Calculated properties

Compound	Symmetry	Case	Functional	Remark	Result
an N dangling bond (backed by three Ga) with added F near the interface of SiO2 on the polar faces of GaN	-	1.1 Å into the GaN from interface 2, the N face, (000-1), of GaN against SiO2	r2SCAN	one site in one model; the site was built around H, so may be tight; a lower structure may be missing; not checked against measurements	passivation energy referenced to molecular F2 (negative = exothermic, E_F at mid-gap of GaN) -1.21 eV; energy of passivation by HF with release of 1/2 H2 (exothermic if negative), Fermi level at mid-gap of GaN 1.60 eV
amorphous InGaZnO_x (In/Ga/Zn molar ratio 2/1/1)	-	O atom (bonded to 3 In and 1 Ga; 3.56 Å from the defect) at an O vacancy with one H 2.6 Å away (charge -1; as H on metal; the missing O was bonded to 2 In and 2 Zn; the metals nearest to the vacant site are Zn at 1.6 Å, In at 1.9 Å, In at 2.1 Å, Zn at 2.5 Å and Zn at 3.5 Å)	r2SCAN	not checked against measurements; a learned potential made the glass; metals trap two of the electrons, and in HSE06 such forms are almost never as stable as charge +1; without the cell's charged background, about 0.2 eV higher per unit of positive charge; with the core hole its sign may differ	initial-state chemical shift of the O 1s binding energy from its mean in the defect-free film 0.59 eV; initial-state ΔBE(O 1s) vs. the same atom without the defect -0.03 eV
α-cristobalite SiO2(101) with 4.9 single silanols per nm²	-	O atom (in C9H24N3O3Zr; bonded to 2 O) of the adsorbed product of the step O-Zr(NEtMe)3* + O3 → O-Zr(NEtMe)2(NMeCHMe-OOOH)* (earlier: Zr(NEtMe)4 binds at O-H and loses NEtMe as HNEtMe), coverage 0.61 per nm²	r²SCAN ΔSCF on r²SCAN+rVV10 geometries	not checked against measurements; the product may have lower forms; less sure, as electrons probably drifted into a level that the hole pulls down	core-level shift of O 1s with respect to the O bonded to 2 O in gaseous O3 -7.07 eV; core-hole screening contribution to the O 1s shift relative to O bonded to 2 O in the gas-phase O3 molecule -2.67 eV
antiferrodistortive STO	-	Os substitutional on Ti, charge +1, spin 3/2, about C1 symmetry, nucleus: O with 2 Ti at 1.88 to 2.03 Å and 2 Sr at 2.68 to 2.70 Å, 4.27 Å from the atom with the most spin, mean of 2 alike	r²SCAN on HSE06 geometries	some of the distortion may be the host's own	¹⁷O quadrupolar coupling constant C_Q -0.80 MHz; Voronoi atomic spin population ρ 0.006 electrons
gas-phase dissociative electron attachment e⁻ + YCl3(PMe3) → YCl3⁻ + PMe3	-	-	r²SCAN-D4//ωB97X-D3(BJ)	not checked against measurements	0 K thermochemical threshold energy -0.10 eV
cassiterite (stannic oxide)	-	Ag substitutional on Sn, total magnetization (μB): 1 for q = 0, 2 for q = -1	r²SCAN + one-dimensional multiphonon theory with HSE06 coupling	such values missed their lab check badly, and real capture can be far faster	direct nonradiative multiphonon electron capture cross section at T = 300 K, initial charge state 0 4.3e-17 cm²
bare (10-10) surface of GaN	-	ordered monolayer of the sulfonic acid C12H26O3S (R-SO3H → RSO3* + H*, R = dodecyl, H* on a surface anion), surface density 2.43 molecules per nm², 2 in each cell	BEEF-vdW on rev-vdW-DF2 geometries	not checked against measurements	average reaction energy per adsorbate (uncoated surface and gas as reference, negative = favourable) -4.27 eV
Pd2Al3 intermetallic	P-3m1	(10-10) slab, D513 structure, 18.2 Å slab, relaxed in the 1×1 cell, cut between atomic planes 1.22 Å apart, with Al outermost on one side and Pd and Al on the other, on the side cut with Al outermost, for the Al atom 2.43 Å below the outermost atom	r2SCAN	-	z − z_bulk (z along the outward surface normal) -0.07 Å; in-plane displacement from the bulk position 0.02 Å; Bader charge 1.68 e; shortest Al-Pd interatomic distance 2.513 Å
4H-silicon carbide	P6_3mc	Cl-Ga pair (Cl_C–Ga_Si), 4H polytype, charge +2, on the C site with 4 Si at 1.89 Å and the Si site with 4 C at 1.89 to 1.90 Å, atom: Cl with 3 Si at 2.25 to 2.32 Å and 1 Ga at 2.37 Å, part of the defect	r2SCAN	-	QTAIM atomic charge of Cl in the ground state -0.89 e
gaseous SbH2	-	name: antimony dihydride	G0W0@ωB97X-D3(BJ)//ωB97X-D3(BJ)	not checked against measurements	vertical ionization energy from occupied level 1 (counted from the HOMO, degenerate levels as one) 8.7 eV; vertical ionization energy from occupied level 2 (counted from the HOMO, degenerate levels as one) 10.2 eV; vertical ionization energy from occupied level 3 (counted from the HOMO, degenerate levels as one) 10.6 eV; vertical ionization energy from occupied level 4 (counted from the HOMO, degenerate levels as one) 12.3 eV; vertical ionization energy from occupied level 5 (counted from the HOMO, degenerate levels as one) 17.7 eV; vertical ionization energy from occupied level 6 (counted from the HOMO, degenerate levels as one) 18.6 eV
monoclinic gallium(III) oxide	-	S-O pair (S_O–O_i), energetically preferred configuration in each charge state	r2SCAN	not checked against measurements	relaxation volume in charge state 0 20.1 Å^3; strain derivative of the formation energy in charge state 0 under tensile biaxial strain in the (001) plane -228 meV/%; strain coefficient of the formation energy for uniaxial stress along [100], tension positive, charge state q = 0 -32 meV/%
hydroxylated α-Al2O3(0001), with 15.3 bridging OH per nm²	-	reaction O-H* + ZrI4 → O-ZrI3* + HI (first ligand exchange), 1.37 nm² cell	HSE06-D3(BJ)//r²SCAN+rVV10	-	calculated pre-reaction bandgap of the thin slab with surface states included 5.65 eV; vacuum-aligned highest occupied eigenvalue of the initial slab -6.32 eV; lowest unoccupied energy level of the starting slab with respect to vacuum -0.67 eV; calculated transition-state bandgap of the thin slab with surface states included 3.28 eV; calculated post-reaction bandgap of the thin slab with surface states included and any volatile product desorbed 3.86 eV; post-reaction HOMO level of the slab relative to E_vac (any gaseous by-product removed) -7.02 eV
ZB indium(III) phosphide	-	Ru substitutional on In, total magnetization (μB): 1 for q = 0, 2 for q = -1	r2SCAN	one charge would lose its carrier to a band	mass-weighted displacement ΔQ between charge states 0 and -1 2.50 amu^½ Å; maximum atomic displacement between charge states 0 and -1 0.11 Å
O interstitial in amorphous In-Ga-O (In:Ga = 1:1)	-	-	HSE06	a learned potential made the glass; not checked against measurements, and a related check on crystals missed	standard deviation among sites of the thermodynamic charge transition level (0/-2) 0.21 eV; SD over sites of the (0/-2) CTL above the VBM 0.22 eV
Si on Al's site near the interface of amorphous Al2O3 on amorphous SiO2	-	1.0 Å into the amorphous Al2O3 from interface 2, at a site bonded to 4 O, Fermi level at the VBM of amorphous Al2O3, against Si and fcc Al	HISS	one site in one model; a hybrid's energy for a metal is a doubtful reference; not checked against measurements	E^f (q = +1) -2.74 eV; E^f (q = 0) 3.97 eV; E^f (q = -1) 9.93 eV
the reaction SiHF3* → SiHF2* + F* on Ir(100)	-	-	RPBE//rev-vdW-DF2	the path may rise further; it probably has a faster way to split; only an estimate, as no saddle converged; a reactant or product has no intact minimum; further bonds break past the saddle	energy of the activated complex relative to the reactant in the gas phase 0.74 eV